| Formula | Case | Theory | Remark | Shortest adsorbate–surface H–Ru distance [Å] | Maximum adsorption-induced C–H bond length change [Å] | Maximum adsorption-induced Si–C bond length change [Å] |
|---|---|---|---|---|---|---|
| SiMe3(NHSiMe3) adsorbed on bare Ru(0001) | 0.99 intact molecules per nm² | r2SCAN+rVV10 | at best metastable, as a reacted form is lower in r2SCAN+rVV10 | 2.02 | 0.032 | 0.013 |